Simulation summary

According to M08-HX, Al5Ga3P6Sb2 (space group Cm) has a calculated smallest direct gap of 3.210 eV.
According to r2SCAN, tetragonal KNaPo (space group No. 129) (remark: doubtful) has a hole mass (harmonic mean over directions) of 0.598 m_e.
At the PBEsol+SOC level, tetragonal Hf2VIn (space group No. 123) shows a density of states within about 0.2 eV of the Fermi level of 1.098 states/eV per atom.
At the PBEsol level, trigonal ScAlSi2 (space group No. 164) (remark: without LO-TO splitting) shows a highest zone-center phonon frequency of 424 cm⁻¹.